Simulation summary

iron scandium indium sulfide (FeScInS$_4$) (Imma) / PBEsol (remark: doubtful: it includes the strain energy of another functional's geometry) / excess enthalpy over a mechanical mixture of Fd$\bar{3}$m FeIn$_2$S$_4$ and Fd$\bar{3}$m FeSc$_2$S$_4$ 19.31 meV/atom